First-principles data

Na<sub>3</sub>BiPu<sub>2</sub>Se<sub>6</sub> (space group C2/m) / r²SCAN+rVV10 / Se 4p orbital occupancy per atom: 4.7 / normalized first moment of the occupied Se 4p projected density of states about the VBM: -2.44 eV